Computed values

orthorhombic zinc silicon nitride (Pna21, No. 33) (applied [001]–[100] shear of +4.5%) was studied in CHGNet 0.3.0 (machine-learned potential), where its energy relative to the unstrained cell equals 4.240 meV/atom and its shear stress equals 2.818 GPa.

Within r2SCAN, YCrPt6 (P4/mmm, No. 123) is found to have a volume of 16.0 Å³/atom.

Within r2SCAN, ZnPdAg3 (Cm) is found to have a density of 10.23 g/cm³, a mean distance to the nearest neighbour of 2.695 Å, a lattice constant a of 8.724 Å, a lattice constant b of 12.47 Å, a lattice constant c of 6.087 Å and a β of the conventional cell of 133.3 °.

Hg2Zn3S2Te3 (R3m, No. 160) was studied in N12, where its volume equals 27.2 Å³/atom.

ZrTaGa4 (P6/mmm, No. 191) was studied in r2SCAN-L, where its density of states within about 0.2 eV of the Fermi level equals 0.813 states/eV per atom.

CsRbO2 (C2, No. 5) (ordered C2 structure with 62% unlike-atom pairs) was studied in LDA, where its formation energy equals -1.46 eV/atom.

Y5Ga4 (C2/m) (on the lattice of La5Ga4) was studied in HSE06, where its density of states within about 0.2 eV of the Fermi level equals 0.628 states/eV per atom.

La5CoSn (P4/mmm) (-3.6% biaxial strain in the (001) plane) was studied in r2SCAN, where its energy relative to the unstrained cell equals 17.94 meV/atom and its mean in-plane stress, positive in tension equals -2.684 GPa.

Hf6GeSi (Pm-3, No. 200) was studied in PBEsol (remark: without LO-TO splitting), where its highest zone-center phonon frequency equals 219 cm-1.

Within r2SCAN, PdNiAu6 (I4/mmm, No. 139) is found to have a calculated band gap of 0.00 eV.

Mg2PbF6 (P-31m, No. 162) was studied in HSE06, where its volume equals 14.1 Å³/atom.

FePb2C6As6 (P-31m, No. 162) was studied in LDA (remark: doubtful: it includes the strain energy of another functional's geometry), where its formation energy equals 1.22 eV/atom.